DFT results

Within r2SCAN+U+rVV10, orthorhombic CrVTeBr3 (Pmc21) is found to have a calculated minimum direct energy gap of 0.44 eV.
monoclinic Rb4SnSeCl4 (P21/m) was studied in DFT-HSE06, where its calculated minimum direct energy gap equals 2.53 eV.
Within DFT-HSE06, monoclinic Ga2AlTe3 (C2/m) is found to have a calculated minimum direct energy gap of 1.96 eV.
Within DFT-HSE06, rhombohedral CsRbTl2F6 (R3) is found to have a calculated minimum direct energy gap of 4.16 eV.
orthorhombic Hg2Cd3O5 (Cmcm) was studied in DFT-r2SCAN, where its calculated minimum direct energy gap equals 0.73 eV.
cubic Ra2SbCl (Fm-3m) was studied in HSEsol, where its calculated minimum direct energy gap equals 1.85 eV, its mass per unit volume equals 6.99 g/cm^3 and its energy above the convex hull of competing phases equals 58 meV per atom.
Within DFT-HSE06, monoclinic RbKSn2 (C2/c) is found to have a calculated minimum direct energy gap of 1.31 eV.
La2MgGeO6 (R-3) was studied in DFT-HSE06, where its calculated minimum direct energy gap equals 6.10 eV.
Within DFT-HSE06, Cs2HgSn (Cmcm) is found to have a calculated minimum direct energy gap of 0.69 eV.
Within DFT-HSE06, rhombohedral KScSe2 (R-3m) is found to have a calculated minimum direct energy gap of 3.11 eV.
Within DFT-HSE06, monoclinic BaCuGa3N4 (Cm) is found to have a calculated minimum direct energy gap of 1.31 eV.
Within DFT-HSE06, Cs2BiTaO6 (Fm-3m) is found to have a calculated minimum direct energy gap of 1.03 eV.